Simulation summary

With ωB97M-V//r²SCAN+rVV10, we obtain for SiMe3(NMe2) adsorbed on amorphous SiO2 with 4.1 Si-CH3 per nm² (coverage 0.69 per nm², intact) (remark: not checked against measurements; one small patch, and a learned potential made the glass) an Ead (negative values indicate attraction to the surface) of -0.68 eV.